Simulation summary

hybrid DFT (HSE06) gives the (010) surface of HfTiS4 in Cmmm (16.8 Å film) a calculated energy gap of 0.96 eV.

SCC-DFTB (tight binding) gives dhcp Ag(0001) (4.7 Å film) a near-Fermi-level density of states (DOS, window half-width ≈ 0.2 eV) of 0.341 states/eV per atom.

DFT (PBE) predicts that monoclinic ordered Sn0.5Ge0.5O2 in P21/c has a formation energy per atom of -1.60 eV per atom.

DFT (PBE) gives orthorhombic Ti2PtPdSi2 in Pmn21 a calculated HOMO-LUMO energy gap ΔEHL of 0.000 eV.